ordered AuSn₀.₅Ge₀.₅As (P1, #1) by HSE -> E_mix (ref. AuSnAs and AuGeAs, both C2) 10.68 meV atom⁻¹